First-principles data

crystal  method  remark  rate per path of hopping in the second easiest direction (25 °C) [s⁻¹]  rate per path of hopping in the second easiest direction (100 °C) [s⁻¹]  rate per path of hopping in the second easiest direction (250 °C) [s⁻¹]  rate per path of hopping in the second easiest direction (400 °C) [s⁻¹]
Si_1 on clean GaN(10$\bar{1}$0)  transition-state theory on HSE06//r2SCAN+rVV10 with r2SCAN+rVV10's prefactor  the same calculation in r2SCAN+rVV10 missed its lab check on barriers; the adatom is metastable, as it's lower once it enters or rearranges the surface  1e-25  3.5e-18  1.4e-09  7.9e-05
Cu_1 on clean AlN(10$\bar{1}$0)  transition-state theory on PBEsol with r2SCAN+rVV10's prefactor  the same calculation in r2SCAN+rVV10 missed its lab check on barriers  4.7e-07  0.0034  84  23000